optB88-vdW//rev-vdW-DF2 run on CH2CHC* on Co/Si-terminated CoSi(100) (remark: the same calculation in rev-vdW-DF2 missed its lab check) finished: formation energy (reference species: CH4(g), H2(g)) = 3.22 eV
HISS run on baddeleyite-type HfO2, boron at an interstitial site, μ_tot(q = +2) = 1 μB, μ_tot(q = +1) = 0 μB, q = +1 in a metastable atomic configuration (remark: one charge is never the lowest (negative U)) finished: mass-weighted atomic displacement between the relaxed +2 and +1 charge states = 3.21 amu^½ Å, maximum ionic displacement between the +2 and +1 charge states = 0.20 Å
HSE06 ΔSCF on r2SCAN geometries run on InGaZnO4 (space group P2/m), Hg on Ga's site, Ga and Zn ordered in rows, charge -1, atom: O with 1 Ga at 1.83 Å, 2 Zn at 1.92 to 2.12 Å and 1 Hg at 2.27 Å, 2.3 Å from the defect (remark: such values missed their lab check) finished: oxygen 1s core-electron binding energy minus its value at the same site in the defect-free lattice = -1.00 eV, O 1s core-level shift with respect to the site-averaged pristine bulk value = -0.73 eV
PBEsol + Kubo-Greenwood run on Al3Hf (space group I4/mmm), randomly placed Al atoms on Hf sites, D022 structure, 6.2 per 100 lattice sites, or 25% of the Hf sites, atoms at rest, averaged over directions (remark: not checked against measurements) finished: residual electrical resistivity = 96.8 μΩ-cm, ratio of residual resistivity ρ0 to defect content = 15 μΩ cm per % of sites